Relaxed structures from a DFT study of a free-standing (001) film of 3 cation layers cut from α-PbO2-type (Pbcn) GeO2; indexed on a 4.3 × 5.3 × 4.8 Å cell, bare

They can include metastable forms, forms that only their symmetry keeps from distorting, and reference structures, such as a clean host or a free molecule. Many lattices were held, and may come from another functional. Learned potentials proposed many of the starting structures, and made any amorphous part.

A film (6 Ge and 12 O atoms), relaxed in r2SCAN+rVV10:
18
Lattice="4.3053 0 0 0 5.3237 0 0 0 20.7" pbc="T T F"
O 3.555 2.046 7.011
O 2.905 4.708 7.011
Ge 3.909 0.589 7.911
Ge 2.55 3.251 7.911
O 1.343 2.147 8.643
O 0.81 4.809 8.643
O 3.235 0.693 9.605
O 3.225 3.355 9.605
Ge 2.153 1.983 10.35
Ge 0.001 4.645 10.35
O 1.074 0.691 11.095
O 1.08 3.353 11.095
O 2.963 2.147 12.056
O 3.497 4.809 12.056
Ge 0.398 0.587 12.789
Ge 1.755 3.249 12.789
O 0.752 2.044 13.689
O 1.402 4.706 13.689
